1. Nb3VN5 [Cm]: DFT (r2SCAN) DOS within ~0.4 eV of E_F 0.334 states/eV per atom, excess enthalpy over a mechanical mixture of I4/m Nb4N5 and I4/m V4N5 16.75 meV per atom
2. Fe2CoGaC [P2/m], B_C, substituted fraction x = 1/6: DFT (r2SCAN) DOS within ~0.4 eV of E_F 0.588 states/eV per atom, spin polarisation of the electronic states near the Fermi level -41.72 %, net spin magnetization integrated over the cell 31.74 μB, largest local magnetic moment (spin contribution) 2.179 μB
3. Ta2Mo3 [P4/mmm], Nb_Mo (site 2 of 4), Nb doping level: 16.7%: DFT (PBEsol) DOS within ~0.4 eV of E_F 0.740 states/eV per atom
4. Ti3Ta2NbRu6 [I4mm], Ti_Ru[0] (site 2 of 3), 24-atom simulation cell: DFT (PBEsol) DOS within ~0.4 eV of E_F 0.712 states/eV per atom
5. Y8Pt3PSe4 [R-3m], Co substituting for Pt, 1 in 6: DFT (PBEsol) DOS within ~0.4 eV of E_F 0.628 states/eV per atom
6. MnFe2Ni3 [P4/mmm]: hybrid DFT (HSE06) DOS within ~0.4 eV of E_F 0.412 states/eV per atom, spin polarisation of the electronic states near the Fermi level -50.25 %, largest local magnetic moment (spin contribution) 3.780 μB
7. MgTiGa2 [P4/mmm], Cd_Mg, substituted fraction x = 1/8: MS-B86bl DOS within ~0.4 eV of E_F 0.404 states/eV per atom
8. 6R-TaS2 [R3m], Cr substituting for Ta (site 1 of 2), 1 in 8: DFT (LDA) DOS within ~0.4 eV of E_F 0.501 states/eV per atom, spin polarisation of the electronic states near the Fermi level -5.08 %, net spin magnetization integrated over the cell 2.708 μB, largest local magnetic moment (spin contribution) 2.340 μB
9. MgSc2Au [P4/mmm]: r2SCAN+D3(BJ) DOS within ~0.4 eV of E_F 0.577 states/eV per atom
10. SrCu3 [R-3m], Ag_Cu (site 1 of 2), Ag doping level: 4.17%: DFT (r2SCAN) DOS within ~0.4 eV of E_F 0.368 states/eV per atom
11. Ti5Mn4Co [P4/mmm], V_Ti[0] (site 1 of 3), 40-atom simulation cell: r2SCAN+rVV10 (remark: doubtful) DOS within ~0.4 eV of E_F 0.742 states/eV per atom, spin polarisation of the electronic states near the Fermi level -36.26 %, net spin magnetization integrated over the cell 16.91 μB, largest local magnetic moment (spin contribution) 2.952 μB
12. IrGe4 [P3121], Sc substituting for Ir, 16.7% Sc: DFT (LDA) DOS within ~0.4 eV of E_F 0.327 states/eV per atom
13. Nb15Ru [Pm-3m]: DFT (PBEsol) DOS within ~0.4 eV of E_F 1.197 states/eV per atom
14. Ba2RuFeO6 [Fm-3m], F substituting for O, 1 in 24: DFT (PBEsol) (remark: not the ground state; doubtful) DOS within ~0.4 eV of E_F 0.453 states/eV per atom, spin polarisation of the electronic states near the Fermi level 40.77 %, largest local magnetic moment (spin contribution) 3.564 μB
15. Y2HfRh2 [P4/mbm], V_Rh[0], 30-atom simulation cell: mBEEF DOS within ~0.4 eV of E_F 0.783 states/eV per atom
16. BaCa3Al8 [Cm]: DFT (PBEsol) DOS within ~0.4 eV of E_F 0.515 states/eV per atom
17. Y2Pt3PdGe4 [C222], Cu_Pt (4-fold site), substituted fraction x = 1/9: DFT (PBEsol) DOS within ~0.4 eV of E_F 0.454 states/eV per atom
18. Sc3NiAu2 [P4/mmm], Cd_Au, substituted fraction x = 1/8: DFT (LDA) DOS within ~0.4 eV of E_F 0.845 states/eV per atom
19. Ir3RhSi4 [Pm]: HSEsol DOS within ~0.4 eV of E_F 0.273 states/eV per atom
20. alpha-NbPd3, Ag_Pd (site 1 of 2), substituted fraction x = 1/27: DFT (r2SCAN) DOS within ~0.4 eV of E_F 0.485 states/eV per atom
21. TaW6Al [P4/mmm]: r2SCAN+rVV10 DOS within ~0.4 eV of E_F 0.656 states/eV per atom
22. Ni2Si [Pmmn]: hybrid DFT (HSE06) DOS within ~0.4 eV of E_F 0.242 states/eV per atom
23. Nb2MoVS8 [P-6m2], P_S (site 2 of 4), substituted fraction x = 1/24: rVV10 DOS within ~0.4 eV of E_F 0.574 states/eV per atom, spin polarisation of the electronic states near the Fermi level -7.38 %, largest local magnetic moment (spin contribution) 0.878 μB
24. dititanium carbide (Ti2C) [I41/amd], Ga_Ti, substituted fraction x = 1/16: rMS-RPBEl DOS within ~0.4 eV of E_F 0.536 states/eV per atom